First-principles data

With DFT (r2SCAN), we obtain for ZrNb2ON4 (space group Cmcm) a formation energy per atom of -1.7 eV/atom. Calculations on Cd2InAsTe (space group R3m, rhombohedral) with r²SCANh yield a formation energy per atom of -0.3 eV/atom. With vdW-DF3-opt2, we obtain for KTa3S6 (space group P-62m, hexagonal) a formation energy per atom of -1.3 eV/atom. With rev-vdW-DF2, we obtain for BaHCl (space group P4/nmm) a formation energy per atom of -1.8 eV/atom. With hybrid DFT (HSE06), we obtain for Li3Sc6Pt4Sb7 (space group R3, rhombohedral) a formation energy per atom of -1.1 eV/atom. With DFT (r2SCAN), we obtain for LiAsF6 (space group Fm-3m) a formation energy per atom of -2.5 eV/atom. With r²SCAN+rVV10, we obtain for CsKTeS2 (space group Cmc21, orthorhombic) a formation energy per atom of -1.0 eV/atom. Calculations on KCa4Ta3S12 (space group I-42d, tetragonal) with DFT (r2SCAN) yield a formation energy per atom of -1.6 eV/atom. Calculations on RbNbO2 (space group P63/mmc, hexagonal) with r²SCAN+rVV10 yield a formation energy per atom of -2.3 eV/atom. Calculations on CsBaF3 (space group Cmcm, orthorhombic) with DFT (r2SCAN) yield a formation energy per atom of -3.6 eV/atom. Calculations on ordered CsK0.5Li1.5Sb (space group R3m, rhombohedral) with DFT (r2SCAN) yield a formation energy per atom of -0.6 eV/atom. With DFT (r2SCAN), we obtain for LiAgO (space group P-6m2, hexagonal) a formation energy per atom of -1.0 eV/atom.